First-principles data

clean β-Si3N4(0001) slab, surface Si atom (bonded to 3 N, and to N of the adsorbate; 0.2 Å below the adsorbate-free surface's top heavy atom; one of 3 alike) beside intact adsorbed Hf(NMe2)4, coverage 0.67 per nm² by r2SCAN+rVV10 (remark: the surface is metastable, as it has a lower form; partly dissociated, with a bond stretched by over 18%) => distance from Si to its nearest bonded N neighbour 1.69 Å, longest Si–N bond length 1.79 Å, interatomic distance of the Si-N bond (substrate to adsorbate) 1.79 Å